Formula	Symmetry	System	Functional	Remark	Result
theta-Al2O3	C2/m	Ga on Al's site next to Mg on Al's site, charge 0, spin 1/2, on the Al site with 4 O at a mean 1.77 Å and the Al site with 6 O at a mean 1.93 Å, about C1 symmetry, nucleus: O with 3 Al at 1.77 to 1.87 Å, 2.65 Å from the atom with the most spin	HSE06	HSE06, which gave the structure, may spread the hole too far	¹⁷O isotropic hyperfine coupling constant -9.02 MHz; electron–nuclear dipolar coupling constant T for ¹⁷O (A∥ = A_iso + 2T) -9.03 MHz; electric quadrupole interaction constant eQV_zz/h of O-17 3.83 MHz; quadrupolar asymmetry parameter ηQ 0.40; site spin magnetisation (Voronoi-cell integration) 0.049 electrons; s-projected spin magnetization within the atom's PAW sphere 0.002 electrons
monoclinic ZrO2	-	(Nb_Zr–Hf_Zr) defect complex, charge -1, spin 1, about C1 symmetry, nucleus: O with 3 Zr at 2.13 to 2.24 Å and 1 Nb at 2.21 Å, 2.21 Å from the atom with the most spin	DD-PBE0 on HSE06 geometries	-	¹⁷O isotropic hyperfine coupling constant 0.57 MHz; electron–nuclear dipolar coupling constant T for ¹⁷O (A∥ = A_iso + 2T) -2.26 MHz; electric quadrupole interaction constant eQV_zz/h of O-17 -0.93 MHz; site spin magnetisation (Voronoi-cell integration) 0.058 electrons